First-principles data

monoclinic K2Bi2MnTe5 (Cm, No. 8) | r²SCAN | net spin moment 0.0 μ_B/atom
cubic Na4MnH6 (Im-3m, No. 229) | r²SCAN | net spin moment 0.0 μ_B/atom
trigonal PtTeSe (P3m1, No. 156) | optB86b-vdW | net spin moment 0.0 μ_B/atom
La3LuGe3 (R3c) | r²SCAN | net spin moment 0.0 μ_B/atom
orthorhombic Co3SeS5 (Pmn2_1, No. 31) | r²SCAN | net spin moment 0.3 μ_B/atom
rhombohedral Ba2CoRuO6 (R3m, No. 160) | r²SCAN (remark: the magnetic order is undecided) | net spin moment 0.2 μ_B/atom
cubic Hf3In (Pm-3n, No. 223) | r²SCAN | net spin moment 0.0 μ_B/atom
tetragonal Tl4HgTe3 (I4/mcm, No. 140) | r²SCAN | net spin moment 0.0 μ_B/atom